[r2SCAN+rVV10] PtWCl6 [P2/m]: magnetic moment = 0.0 μB per atom
[r²SCAN] Sc2Mn3Si [C2]: magnetic moment = 0.0 μB per atom
[r²SCAN] FeCo2Cu [#129]: magnetic moment = 1.6 μB per atom
[r2SCAN+U] Mn2TiWO6 [#14]: magnetic moment = 0.0 μB per atom
[r2SCAN+rVV10] BeSnN2 [#4]: magnetic moment = 0.0 μB per atom
[r2SCAN+U] LiMn2O4 [P41]: magnetic moment = 0.0 μB per atom
[r²SCAN] V2CuSn [#44]: magnetic moment = 0.0 μB per atom
[r²SCAN] Ga2O3 (gallium oxide) [#60]: magnetic moment = 0.0 μB per atom